{"formula": "C19Cr2Fe3O19Sb2", "sg": "#2", "case": "-3% strain applied along the [010] axis", "xc": "r²SCAN+rVV10", "remark": "doubtful", "directionally averaged hole effective mass (harmonic mean) [mₑ]": 3.926}
{"formula": "TlLi2BiCl6", "sg": "R-3", "case": "at 0.5 GPa", "xc": "PBEsol", "directionally averaged hole effective mass (harmonic mean) [mₑ]": 0.730}
{"formula": "C4H6N2O4", "sg": "P-1", "case": "at 1 GPa", "xc": "r²SCAN+D3(BJ)-ATM", "remark": "doubtful", "directionally averaged hole effective mass (harmonic mean) [mₑ]": 3.216}
{"formula": "Mg6GeO8", "sg": "#225", "case": "-0.8% biaxial strain parallel to (001)", "xc": "r²SCAN+rVV10", "remark": "doubtful", "directionally averaged hole effective mass (harmonic mean) [mₑ]": 1.577}
{"formula": "pyrite-type TiO2", "sg": "#205", "measured": "TiO2 (anatase, I41/amd): hole mass = 0.8 m_e (298 K)", "xc": "MVS", "directionally averaged hole effective mass (harmonic mean) [mₑ]": 0.794, "median optical transition energy [eV]": 4.565}
{"formula": "BaCa2ZnSnSiO8", "sg": "P3", "xc": "r²SCAN", "remark": "doubtful", "directionally averaged hole effective mass (harmonic mean) [mₑ]": 2.739}
{"formula": "C2H9N11O8", "sg": "#15", "case": "at 1 GPa", "xc": "LDA", "directionally averaged hole effective mass (harmonic mean) [mₑ]": 5.074}
{"formula": "Sr3V2O8", "sg": "R-3m", "case": "-0.75% uniaxial strain along [1-100]", "xc": "r²SCAN", "remark": "doubtful", "directionally averaged hole effective mass (harmonic mean) [mₑ]": 2.131}